| Compound | Symmetry | Theory | Result |
|---|---|---|---|
| FrLiMgS<sub>2</sub> (francium lithium magnesium sulfide) | I-4m2 | r²SCAN+rVV10 | field gradient Vzz (Fr) -6.39 ×10²¹ V/m²; field gradient's asymmetry (Fr) 0.00; field gradient Vzz (Li) 0.011 ×10²¹ V/m²; field gradient's asymmetry (Li) 0.00; quadrupole coupling size (Li) 0.010 MHz; highest NQR line (Li) 0.005 MHz |
| BaPdSnSb | Cmcm | r²SCAN+rVV10 | field gradient Vzz (Ba) 3.22 ×10²¹ V/m²; field gradient's asymmetry (Ba) 0.25; quadrupole coupling size (Ba) 18.3 MHz; highest NQR line (Ba) 9.27 MHz; field gradient Vzz (Pd) 0.59 ×10²¹ V/m²; field gradient's asymmetry (Pd) 0.04 |
| intermetallic Y<sub>3</sub>Mg<sub>3</sub>Pt<sub>2</sub>Ag | P-62m | r2SCAN meta-GGA | field gradient Vzz (Ag) 2.87 ×10²¹ V/m²; field gradient's asymmetry (Ag) 0.00 |
| MgSn2Te3 | Fddd | r²SCAN+rVV10 | field gradient Vzz (Mg) 0.164 ×10²¹ V/m²; field gradient's asymmetry (Mg) 0.39; quadrupole coupling size (Mg) 0.790 MHz; highest NQR line (Mg) 0.230 MHz |
| BaIn7Sn5 | Imm2 | r2SCAN meta-GGA | field gradient Vzz (Ba) 3.36 ×10²¹ V/m²; field gradient's asymmetry (Ba) 0.03; quadrupole coupling size (Ba) 19.2 MHz; highest NQR line (Ba) 9.58 MHz |
| intermetallic SrPt<sub>2</sub>InSn | P4/nmm | r2SCAN meta-GGA | field gradient Vzz (Sr) 1.59 ×10²¹ V/m²; field gradient's asymmetry (Sr) 0.00; quadrupole coupling size (Sr) 11.7 MHz; highest NQR line (Sr) 1.95 MHz; field gradient Vzz (In) -1.97 ×10²¹ V/m²; field gradient's asymmetry (In) 0.00 |
| YFe6Ga6 | Immm | r2SCAN meta-GGA | field gradient Vzz (Y) -3.67 ×10²¹ V/m²; field gradient's asymmetry (Y) 0.13 |
| Nb<sub>3</sub>CoAl<sub>3</sub>Si<sub>2</sub> (niobium cobalt aluminum silicide) | P-62m | r2SCAN meta-GGA | field gradient Vzz (Si) -1.37 ×10²¹ V/m²; field gradient's asymmetry (Si) 0.00 |
| intermetallic Ba<sub>2</sub>In<sub>17</sub> | R-3m | r2SCAN meta-GGA | field gradient Vzz (Ba) 1.05 ×10²¹ V/m²; field gradient's asymmetry (Ba) 0.00; quadrupole coupling size (Ba) 6.00 MHz; highest NQR line (Ba) 3.00 MHz |
| Rb<sub>2</sub>YPaSe<sub>4</sub> (rubidium yttrium protactinium selenide) | P2/m | r²SCAN+rVV10 | field gradient Vzz (Y) 0.87 ×10²¹ V/m²; field gradient's asymmetry (Y) 0.02 |
| LuAg(CO<sub>3</sub>)<sub>2</sub> | C2/c | r2SCAN meta-GGA | field gradient Vzz (C) 2.84 ×10²¹ V/m²; field gradient's asymmetry (C) 0.17 |
| KTl<sub>2</sub>PdF<sub>6</sub> (potassium thallium palladium fluoride) | P2<sub>1</sub>/c | r2SCAN meta-GGA | field gradient Vzz (K) -1.92 ×10²¹ V/m²; field gradient's asymmetry (K) 0.99; quadrupole coupling size (K) 2.81 MHz; highest NQR line (K) 1.62 MHz; field gradient Vzz (Tl) -6.55 ×10²¹ V/m²; field gradient's asymmetry (Tl) 0.20 |
| intermetallic Sc<sub>4</sub>Ru<sub>2</sub>RhGa | R-3m | r2SCAN meta-GGA | field gradient Vzz (Ga) -0.57 ×10²¹ V/m²; field gradient's asymmetry (Ga) 0.00; quadrupole coupling size (Ga) 2.37 MHz; highest NQR line (Ga) 1.19 MHz |
| Ba<sub>3</sub>Te<sub>2</sub>S | P-3m1 | r²SCAN+rVV10 | field gradient Vzz (Te) 2.68 ×10²¹ V/m²; field gradient's asymmetry (Te) 0.00; field gradient Vzz (S) -1.10 ×10²¹ V/m²; field gradient's asymmetry (S) 0.00; quadrupole coupling size (S) 1.84 MHz; highest NQR line (S) 0.920 MHz |
| In2Sn5 | Immm | r2SCAN meta-GGA | field gradient Vzz (In) -1.82 ×10²¹ V/m²; field gradient's asymmetry (In) 0.79; quadrupole coupling size (In) 34.0 MHz; highest NQR line (In) 5.37 MHz |
| Zn2AlTe4 | P-42m | r²SCAN+rVV10 | field gradient Vzz (Zn) -0.63 ×10²¹ V/m²; field gradient's asymmetry (Zn) 0.23; quadrupole coupling size (Zn) 1.85 MHz; highest NQR line (Zn) 0.549 MHz; field gradient Vzz (Al) 0.37 ×10²¹ V/m²; field gradient's asymmetry (Al) 0.00 |